r2SCAN gives Sn2GeTe6 (space group R-3) (remark: doubtful) a density of states within about 0.2 eV of the Fermi energy of 0.494 states/eV per atom.